Computed values

1. the aqueous equilibrium [CeCl(H2O)7]³⁺ ⇌ [CeCl(OH)(H2O)6]²⁺ + H⁺: ωB97M-V/SMD//B3LYP-D4 with no outer waters and a literature proton hydration energy (remark: this method missed its lab check; the method's mean absolute error on like measurements is 4.1 log units) pKa at 25 °C -9.3, standard Gibbs energy of reaction at 25 °C -52.9 kJ/mol
2. reaction [Cu(C3H4N2)(H2O)3]⁺ ⇌ [Cu(C3H4N2)(OH)] + 2 H2O + H⁺ in aqueous solution, ligand, in any protonation state: pyrazole: r2SCAN-D4/SMD//B3LYP-D4 with no outer waters and a literature proton hydration energy (remark: the same calculation in ωB97M-V/SMD missed its lab check; the method's mean absolute error on like measurements is 4.0 log units) pKa at 25 °C 5.4
3. reaction [Ir(OH)4(H2O)2]⁻(aq) ⇌ [Ir(OH)5(H2O)]²⁻(aq) + H⁺(aq): PBE0-D3(BJ)/SMD//B3LYP-D4 with 12 explicit outer waters (remark: the same calculation in ωB97M-V/SMD missed its lab check; the method's mean absolute error on like measurements is 2.2 log units) pKa at 25 °C 9.8
4. reaction [CoF4(H2O)2]⁻(aq) ⇌ [CoF4(OH)(H2O)]²⁻(aq) + H⁺(aq): ωB97M-V/C-PCM//B3LYP-D4 with no outer waters and a literature proton hydration energy (remark: the same calculation in ωB97M-V/SMD missed its lab check) pKa at 25 °C 12.6